First-principles data

compound  space group  case  functional  ΔH_f [eV/atom]
Gd3Ga5O12  P-3m1  -  r²SCAN  -2.6
Ga7B3  P-1  -  r²SCAN  0.1
CrTiF8  P-1  -  r²SCAN+U+rVV10  -3.1
rock salt VH  Fm-3m  -  r²SCAN  -0.2
CsLiMgH4  R3m  -  r²SCAN  -0.3
BaHfAg4  Pmma  -  r²SCAN  -0.2
BaSc2O4  C2/c  -  r²SCAN  -3.6
NaAuHfO3  Pmma  -  r²SCAN  -2.1
Ni3VO5  C2/m  -  r²SCAN+U  -1.6
CuV12O30  C2/m  -  r²SCAN  -2.4
InGa2Ge3  P3m1  -  r²SCAN  0.0
Bi2Mg3O7  P-1  no spin  r²SCAN+rVV10  -2.1